{"compound": "Sr₃B₂S₆", "space_group": "C2/c", "method": "r2SCAN", "electron Frohlich coupling": 3.44, "electron polaron binding [meV]": 106, "electron polaron mass [m_e]": 3.6}
{"compound": "MgTe₆O₁₃", "space_group": "R3̄", "method": "r2SCAN", "electron Frohlich coupling": 5.90}
{"compound": "Al₂H₃P₃O₉", "space_group": "P6₃/m", "method": "r2SCAN", "electron Frohlich coupling": 3.82, "electron polaron binding [meV]": 360, "electron polaron mass [m_e]": 7.7}
{"compound": "BeS (beryllium sulfide)", "space_group": "P6₃mc", "method": "r2SCAN", "electron Frohlich coupling": 0.564, "electron polaron binding [meV]": 47, "electron polaron mass [m_e]": 0.61, "hole Frohlich coupling": 0.856, "hole polaron binding [meV]": 72, "hole polaron mass [m_e]": 1.5}
{"compound": "Ba₂PdHfO₆ (barium palladium hafnium oxide)", "space_group": "Fm3̄m", "method": "r2SCAN", "electron Frohlich coupling": 1.52, "electron polaron binding [meV]": 100}
{"compound": "leiteite (ZnAs₂O₄)", "method": "r2SCAN+rVV10 and r2SCAN", "electron Frohlich coupling": 2.39, "electron polaron binding [meV]": 138, "electron polaron mass [m_e]": 1.8}
{"compound": "NaLuCl₄ (sodium lutetium chloride)", "space_group": "Pbcn", "method": "r2SCAN+rVV10 and r2SCAN", "electron Frohlich coupling": 7.84}
{"compound": "Mg₅Te₄S", "space_group": "P3m1", "method": "r2SCAN+rVV10 and r2SCAN", "electron Frohlich coupling": 1.01, "electron polaron binding [meV]": 38, "electron polaron mass [m_e]": 0.57}
{"compound": "K₃SiNO₃F₆", "space_group": "P6₃/mmc", "method": "r2SCAN", "electron Frohlich coupling": 14.8}
{"compound": "AlSe (aluminum selenide)", "space_group": "P6₃mc", "method": "r2SCAN+rVV10 and r2SCAN", "electron Frohlich coupling": 0.500, "electron polaron binding [meV]": 21, "electron polaron mass [m_e]": 0.60}
{"compound": "Ba₃SnS₄ (barium tin sulfide)", "space_group": "Pmm2", "method": "r2SCAN+rVV10 and r2SCAN", "electron Frohlich coupling": 3.28, "electron polaron binding [meV]": 87}